## AgCu4Al2 (I4/mmm), (100) surface, 6.0 Å film
GGA-PBEsol results
remark: doubtful: the cells may differ in a second way, such as a distortion that only some of them made, so their differences needn't come from the stated change
density of states within about 0.2 eV of the Fermi level: 0.349 states/eV per atom

## Ru2Co3Ni (P3m1, No. 156)
GGA-PBEsol results
density of states within about 0.2 eV of the Fermi level: 1.087 states/eV per atom
spin polarisation near the Fermi level: -23.42 %
shear modulus (Hill average): 126.9 GPa
Young's modulus (Hill average): 326.9 GPa
elastic constant C11: 448.5 GPa
elastic constant C12: 185.2 GPa

## Ti3ZnN (P6_3/mmc, No. 194), (10-10) face, 19.6 Å film
LDA results
density of states within about 0.2 eV of the Fermi level: 0.626 states/eV per atom

## SrAgCu2Sb2 (P-3m1, No. 164), (10-10) face, 11.4 Å film
HISS results
density of states within about 0.2 eV of the Fermi level: 0.342 states/eV per atom

## Cs2WBr6 (Fm-3m), (110) surface, 11.2 Å film
mBEEF results
density of states within about 0.2 eV of the Fermi level: 1.564 states/eV per atom

## Mg3RhAg2 (P4/mmm, No. 123), (101) face, 9.1 Å film
WC results
density of states within about 0.2 eV of the Fermi level: 0.368 states/eV per atom

## CaTi2Ir2 (I4/mmm), (100) surface, 4.2 Å film
BLYP results
density of states within about 0.2 eV of the Fermi level: 1.164 states/eV per atom

## YAu2Al2 (I4/mmm, No. 139)
HSE results
density of states within about 0.2 eV of the Fermi level: 0.397 states/eV per atom

## Pd3Ni, film with its surfaces parallel to the (0001) planes, about 9 Å thick, with Co for the outermost Pd
GGA-PBEsol results
density of states within about 0.2 eV of the Fermi level: 1.346 states/eV per atom
spin polarisation near the Fermi level: -71.73 %
largest spin moment on one atom: 1.946 μB

## MgWRh2 (P4/mmm, No. 123), (110) face, 4.0 Å film
r²SCAN results
density of states within about 0.2 eV of the Fermi level: 0.797 states/eV per atom

## Ba4PtP (C2/c, No. 15), (001) face, 9.5 Å film
GGA-PBEsol results
density of states within about 0.2 eV of the Fermi level: 0.947 states/eV per atom

## AuAg4Sn, film with its surfaces parallel to the (010) planes, about 9 Å thick (on the ordered crystal's own axes), with Ga for the outermost Sn
GGA-PBEsol results
remark: doubtful
density of states within about 0.2 eV of the Fermi level: 0.407 states/eV per atom